Calculated properties

We ran r2SCAN + harmonic transition-state theory on near-interfacial oxygen vacancy in the SiO2/Si(001) system (0.0 Å into the Si from interface 1, total charge 0, reaction: Si-Si + H2 → Si-H + H-Si) (remark: one path at one site in one model; the products have a lower arrangement; only H's modes are counted; no tunnelling; not checked against measurements) and found that its KIE (kH/kD) of the reverse reaction at 125 °C is 3.4 and its KIE (kH/kD) of the reverse reaction at 400 °C is 2.1. When an undercoordinated C atom with three Si neighbours near the interface of 4H-SiC/SiO2 on the polar faces of the 4H-SiC (0.8 Å into the 4H-SiC from interface 2, the C face, (000-1), of 4H-SiC against SiO2, total charge 0, reaction: C-H + H2O → C-OH + H2) is calculated with r2SCAN + harmonic transition-state theory (remark: one path at one site in one model; only H's modes are counted, with one too many at the saddle; no tunnelling; not checked against measurements), the KIE (kH/kD) of the reverse reaction at 125 °C is 0.9 and the KIE (kH/kD) of the reverse reaction at 400 °C is 1.1. We ran r2SCAN + harmonic transition-state theory on near-interfacial V_O in an amorphous SiO2/InGaZnO4 bilayer, both layers amorphous (1.6 Å into the amorphous SiO2 from interface 1, total charge +2, reaction: H in the O vacancy + H on a nearby anion → the vacancy + H2) (remark: one path at one site in one model; an end point may not be fully relaxed; may include a change elsewhere in the stack; more than one step, with one saddle converged; only H's modes are counted; no tunnelling; not checked against measurements) and found that its KIE (kH/kD) of the reverse reaction at 125 °C is 1.6 and its KIE (kH/kD) of the reverse reaction at 400 °C is 1.7.